Simulation summary

| formula | case | method | remark | C44 [GPa] | C55 [GPa] | C66 [GPa] |
|---|---|---|---|---|---|---|
| polar orthorhombic (Pca21) HfO2 with La on 6.25% of the cation sites and compensating vacancies on 1.56% of the O sites | (001) film at 0% biaxial strain, one quasi-random Hf30La2O63 cell, single domain, axis 1 the long one and 3 along the polarization as counted from fluorite | LDA | not checked against measurements | 91 | 88 | 123 |
| polar orthorhombic Hf0.75Zr0.25O2 with Ge substituting for 3.12% of the cations | zero stress, single Hf23Zr8GeO64 SQS, single domain, axis 1 ∥ long axis, axis 3 ∥ P (fluorite reference) | r2SCAN | not checked against measurements | 90 | 78 | 121 |
| Pca2₁ Hf0.5Zr0.5O2 with La on 3.12% and P on 3.12% of the cation sites | zero stress, single Hf15Zr15LaPO64 SQS, single domain, axis 1 ∥ long axis, axis 3 ∥ P (fluorite reference) | LDA | not checked against measurements | 85 | 83 | 118 |
| Pca2₁ HfO2 with Y on 6.25% and Mo on 3.12% of the cation sites | zero stress, single Hf29Y2MoO64 SQS, single domain, axis 1 ∥ long axis, axis 3 ∥ P (fluorite reference) | LDA | not checked against measurements | 92 | 96 | 136 |
| polar orthorhombic (Pca21) ZrO2 with Sc on 12.5% of the cation sites and Mo on 6.25% of the cation sites | stress-free, one quasi-random Zr26Sc4Mo2O64 cell, single domain, axis 1 the long one and 3 along the polarization as counted from fluorite | LDA | not checked against measurements | 81 | 81 | 115 |
| barium-doped Hf0.5Zr0.5O2 in the polar Pca2_1 phase, Ba on 6.25% of cation sites with compensating V_O on 3.12% of O sites | (001) thin film under 0% epitaxial strain, equal biaxial, one Hf15Zr15Ba2O62 SQS supercell, single-domain, Cartesian 1 along the longest lattice vector of the polar cell, 3 along +P with fluorite as the zero of polarization | LDA | not checked against measurements | 86 | 83 | 108 |
| Y- and H-doped o-Hf0.5Zr0.5O2 (Pca2₁), Y on 6.25% of cation sites and H on 3.12% of anion sites | zero stress, single Hf15Zr15Y2O62H2 SQS, single domain, axis 1 ∥ long axis, axis 3 ∥ P (fluorite reference) | LDA | not checked against measurements | 88 | 90 | 127 |